First-principles data

GGA-PBEsol run on IrCu2Al3(010) slab (Cmmm), 6.3 Å thick finished: avg. NN distance r_NN = 2.574 Å, film thickness t from the outermost nuclear positions = 4.298 Å, separation of the closest pair of atoms = 2.574 Å
GGA-PBEsol run on InBP2(11-20) slab (R3m), 7.3 Å thick finished: γ_surf = 0.23 J m⁻²